Crystal	Space group	System	Theory	Remark	Result
zinc telluride	-	Ir-on-Zn substitution (Ir(Zn)), 1 in 16	PBEsol	doubtful: the cell isn't fully relaxed	total spin magnetic moment of the cell 1.889 Bohr magnetons; maximum local spin moment 0.807 Bohr magnetons
ordered In0.4Al0.6N	C2	Zn-on-Al substitution (Zn(Al)) (site 1 of 2), 1 in 9	r2SCAN	-	total spin magnetic moment of the cell 1 Bohr magnetons; maximum local spin moment 0.195 Bohr magnetons
Cs2MgH4	I4/mmm	neutral H vacancy defect (Vac(H)) (6-fold site), 63-atom cell	r2SCAN	-	total spin magnetic moment of the cell 1 Bohr magnetons; maximum local spin moment 0.023 Bohr magnetons
SrLa2RuO6	R-3	N-on-O substitution (N(O)), 1 in 24	PBEsol	-	total spin magnetic moment of the cell 9 Bohr magnetons; maximum local spin moment 1.353 Bohr magnetons
LiLa2FeO6	R-3	Y-on-La substitution (Y(La)), 1 in 8	r²SCAN+rVV10	not the ground state	total spin magnetic moment of the cell 12 Bohr magnetons; maximum local spin moment 2.445 Bohr magnetons
In4Al4P3As5	Cm	neutral In vacancy (site 4 of 4), 32-atom cell	MS0	doubtful: the moment doesn't fit the electron count, so bands are partly filled on this k-mesh	total spin magnetic moment of the cell 2.301 Bohr magnetons; maximum local spin moment 0.333 Bohr magnetons
cadmium diarsenide	I4_122	Fe-on-As substitution (Fe(As)), 1 in 16	PBEsol+SOC	-	total spin magnetic moment of the cell 2.998 Bohr magnetons; maximum local spin moment 2.759 Bohr magnetons; maximum absolute local orbital moment 0.079 Bohr magnetons
Cd7Se2Te5	R3m	Au-on-Cd substitution (Au(Cd)) (site 4 of 7), 1 in 21	AM05	doubtful: the moment doesn't fit the electron count, so bands are partly filled on this k-mesh	total spin magnetic moment of the cell 0.554 Bohr magnetons; maximum local spin moment 0.117 Bohr magnetons
Rb2MgMnF6	Fm-3m	neutral F vacancy, 40-atom cell	MS-PBEl	-	total spin magnetic moment of the cell 19 Bohr magnetons; maximum local spin moment 4.625 Bohr magnetons
Cs2BaThS4	P2/m	As-on-S substitution (As(S)) (next to 1 Th), 6.25% As	r2SCAN	-	total spin magnetic moment of the cell 1 Bohr magnetons; maximum local spin moment 0.596 Bohr magnetons
SiSSe	C2/m	As substituting for S, 10% As	r²SCAN+D3(BJ)	-	total spin magnetic moment of the cell 1 Bohr magnetons; maximum local spin moment 0.381 Bohr magnetons
HfTi2SiO8	Cmm2	Bi substituting for Ti (site 2 of 2), 1 in 4	SCAN+rVV10	doubtful	total spin magnetic moment of the cell 0.500 Bohr magnetons; maximum local spin moment 0.118 Bohr magnetons
CaMg6ZnO8	P4/mmm	neutral Li interstitial (Li(i)), 32-atom cell	HSE06	doubtful	total spin magnetic moment of the cell 0.500 Bohr magnetons; maximum local spin moment 0.177 Bohr magnetons
NaSr2InBr6	R3	neutral Br vacancy (site 1 of 2), 30-atom cell	r2SCAN	-	total spin magnetic moment of the cell 1 Bohr magnetons; maximum local spin moment 0.163 Bohr magnetons
AgAlO2	Pna21	Co substituting for Ag, 1 in 8	PBEsol	doubtful: the moment doesn't fit the electron count, so bands are partly filled on this k-mesh	total spin magnetic moment of the cell 2.815 Bohr magnetons; maximum local spin moment 2.334 Bohr magnetons
lanthanum oxyorthosilicate	P2_1/c	Br-on-O substitution (Br(O)) (site 4 of 5), 1 in 40	PBEsol	-	total spin magnetic moment of the cell 1 Bohr magnetons; maximum local spin moment 0.152 Bohr magnetons